- InGaZnO₄ (amorphous), O atom (bonded to 2 In and 1 Zn; to 3 In without the defect; 3.43 Å from the defect) at an O vacancy holding two H (charge 0; as two H on metals; the missing O was bonded to 1 In, 1 Ga and 1 Zn; nearest metals Ga at 1.8 Å, Zn at 2.2 Å, In at 2.3 Å, Zn at 2.8 Å and Ga at 3.6 Å): LAK on r²SCAN geometries (remark: such values missed their lab check; a learned potential made the glass; includes a lasting rearrangement of the glass) quadrupole coupling C_Q of ¹⁷O 5.16 MHz